First-principles data

Q: What does PBEsol on r2SCAN+rVV10 geometries give for the CoSi2(001)/Pca2_1-Hf0.5Zr0.5O2(001)/CoSi2(001) junction in short circuit with Co termination of both electrodes (8 cation planes thick, ordered alloy, fluorite-type CoSi2 strained to fit the film, abrupt single-domain model, polarization counted from cubic fluorite) (remark: the same calculation in HSE06 missed its lab check; the electrode is strained by up to 5.1%)?
A: The n-type SBH (polarization away from the interface) is 1.23 eV, the n-type SBH (polarization into the interface) is 2.70 eV and the depth of the valence-band maximum below the electrode Fermi level (P toward the interface) is 1.37 eV.

Task: estimate the rev-vdW-DF2 result for Rh(acac)* → Rh(CH3C(O)CHC(CH2)O)* + H* at the Rh(100) surface (acac: acetylacetonate) (remark: this method puts whole depositions too far uphill).
Answer: energy of reaction with all species adsorbed separately -0.39 eV

Task: estimate the r2SCAN + T-matrix and Boltzmann transport result for a Mg(C) center in cubic diamond (carbon) (neutral, 2 unpaired electrons, 1e20 defects/cm³) (remark: this method missed its lab check; leaves out scattering by the defect's spin or reorientation; rough, as its spin state depends on the k-points; rough, as a distortion around the defect is nearly unstable; sensitive to a small gap between the defect's levels).
Answer: phonon thermal conductivity at 200 K 308 W m-1 K-1, phonon thermal conductivity at 400 K 282 W m-1 K-1 and phonon thermal conductivity at 600 K 285 W m-1 K-1

Q: What does LAK on r2SCAN geometries give for a Ga atom (bonded to 5 O; 3.23 Å from the defect) at an O vacancy with one H 3.6 Å away (charge -1; as H on metal; the missing O was bonded to 3 In and 1 Ga; the metals nearest to the vacant site are Zn at 1.5 Å, Ga at 1.6 Å, In at 2.5 Å, Zn at 2.8 Å and Zn at 3.5 Å) in amorphous multicomponent oxide with In, Ga and Zn cations in a mole ratio of 3:1:2 (remark: such values missed their lab check; a learned potential made the glass; it may ionize in a larger cell; metals trap two of the electrons, and in HSE06 such forms are almost never as stable as charge +1)?
A: The ⁷¹Ga QCC (C_Q) is 25.8 MHz.

Q: What does PBEsol on r2SCAN geometries give for substitutional Au on the Ru site in amorphous Ru80P20 (mean over sites) (remark: not checked against measurements; a learned potential made the glass)?
A: The E_f of the substitutional defect relative to bulk Au and bulk Ru is 0.78 eV.

Q: What does r2SCAN with semicore states give for an O atom (bonded to 4 In at 2.14 to 2.29 Å) in amorphous In-Ga-Zn oxide (In:Ga:Zn = 10:1:1) (defect-free, quenched sample 5) (remark: such values missed their lab check; a learned potential made the glass; the sign means little, as η is near 1)?
A: The ¹⁷O quadrupolar coupling constant C_Q is -0.98 MHz.

Task: estimate the PBEsol result for Hf0.5Zr0.5O2 in the tetragonal P42/nmc structure with Ba replacing 6.25% of the cations, charge-balanced by vacancies on 3.12% of the O sites (clamped to the polar phase's (111) plane at 0% biaxial strain, in its own lowest orientation, one quasi-random Hf15Zr15Ba2O62 cell) (remark: the same calculation in r2SCAN+rVV10 missed its lab check; the tetragonal cell is distorted, and is tetragonal only on average).
Answer: energy relative to the polar orthorhombic Pca2_1 film -3.0 meV per formula unit

Q: What does PBEsol ΔSCF on r2SCAN+rVV10 geometries give for a C atom (in C3H9Si; bonded to 3 H and Si) of reacted SiMe3Cl (split into C3H9Si (on Ta) and Cl (on Ta)) on bare Ta(110) (coverage 0.81 per nm²) (remark: its lab check passed, but had no case like this; other products may be lower)?
A: The C 1s binding energy (referenced to the Fermi level, calibrated to one measured line) is 283.87 eV.